DFT results

Mo2FeNi3Si3 (No. 62) / r²SCAN / bulk modulus: 219 GPa
Er(OH)Se (P21/m) / r²SCAN+rVV10 / ΔHf: -2.23 eV atom⁻¹
Ba3SiSe5 (P63mc) / HSE / calculated smallest direct band-gap energy Eg,dir: 2.20 eV; vs observed: Ba3SiSe5 (orthorhombic, Pnma): band gap 2.58 eV
Mo4Ir5Ge (P21/c) / r²SCAN / ρ_calc: 15.83 g/cm³ / decomposition energy (negative if stable): 63 meV per atom / cohesive energy: 6.48 eV atom⁻¹ / total density of states (TDOS) at EF: 0.58 per eV per atom
Li3B4O6N (No. 146) / r²SCAN / bulk modulus: 202 GPa
SrRh2Se4 (No. 59) / r²SCAN / net magnetization: 0.00 μ_B/atom
Bi2PdHfSe6 (No. 2) / r²SCAN+rVV10 / cell volume per atom: 26.8 Å3/atom
CoIr (No. 123) / r²SCAN / net magnetization: 0.00 μ_B/atom
ThTe2 (Immm) / HSE06 with spin-orbit coupling / SOC-induced band gap narrowing (HSE06): 0.00 eV
LaHfSbO5 (No. 105), no spin / r²SCAN+rVV10 / ρ_calc: 7.38 g/cm³ / cohesive energy: 6.57 eV atom⁻¹
willemite-II Si3N4 (No. 220) / HSE / calculated band gap: 5.52 eV; vs observed: Si3N4 (amorphous): band gap 5.0 eV (stoichiometric)
Ni2SiO5 (No. 2) / r²SCAN+U / ρ_calc: 4.23 g/cm³ / decomposition energy (negative if stable): 106 meV per atom / total density of states (TDOS) at EF: 0.06 per eV per atom
Ga4Ge3 (No. 12) / r²SCAN / ρ_calc: 5.57 g/cm³ / decomposition energy (negative if stable): 52 meV per atom / cohesive energy: 3.23 eV atom⁻¹ / total density of states (TDOS) at EF: 0.16 per eV per atom
NiTeO3 (No. 62) / r²SCAN+U / ΔHf: -1.18 eV atom⁻¹
BaFe4As4 (P4/mmm) / GGA-PBEsol / cell volume per atom: 18.4 Å3/atom
rhombohedral NaNbO3 (No. 161) / HSE / calculated band gap: 4.30 eV; vs observed: NaNbO3 (Pbcm): band gap 3.4 eV (photoconductivity)